Computed values

B20 cobalt monogermanide, under biaxial strain of -3.6% in the (001) plane by DFT (r2SCAN) -> strain-induced change in total energy 31.10 meV/atom, average in-plane stress (σ_xx + σ_yy)/2 (tensile > 0) -12.01 GPa
Nb8Fe (I4/mmm) by DFT (r2SCAN) -> DOS near E_F (about ±0.2 eV) 0.943 states/eV per atom
Cs3InF4 (R3m) by AM05 -> average electron effective mass 0.67 mₑ
Hg2ZnTe3 (I4/mmm, tetragonal) by DFT-PBEsol -> lowest zone-center optical phonon frequency (negative if imaginary) -34.04 1/cm
TaTi5 (P6/mmm, hexagonal) by MS0 -> formation enthalpy 0.0 eV/atom
Cu2ZnHfSe3Te (Cm, monoclinic) by DFT-PBEsol -> formation enthalpy -0.5 eV/atom
Ga2CS (I-42d, tetragonal), in the Al2CS lattice by hybrid DFT (HSE06) -> average electron effective mass 0.33 mₑ
CeAsSb (P4/nmm) by PET-OMat-S (machine-learned potential) -> volume 26 Å^3/atom
SnPtS2Se2 (Pm) by MACE-MPA-0+D3(BJ) (machine-learned potential) (remark: doubtful: it relaxed to a cell whose proportions differ from the given one's by over 8%) -> formation enthalpy -0.4 eV/atom
SrAgZn (P-62m, hexagonal) by DFT (r2SCAN) -> DOS near E_F (about ±0.2 eV) 0.652 states/eV per atom
Sn5S2Se2Te (C2/m) by PET-OMat-S (machine-learned potential) -> volume 28 Å^3/atom
Zr3PbC (Cmcm) by MACE-MPA-0 (machine-learned potential) -> lowest zone-center optical phonon frequency (negative if imaginary) 59.36 1/cm